formula & space group & functional & magnetic moment [μB/atom] & experimental value \\
\hline
monoclinic KMoCl₃ & C2/m & r2SCAN+U+rVV10 & 0.00 & - \\
cubic BaLaMn₂O₆ & Fm-3m & r2SCAN & 0.70 & BaLaMn2O6 (A-site ordered perovskite, tetragonal, P4/mmm): saturation moment per atom = 0.6 μB (in 5 T field, magnetization) \\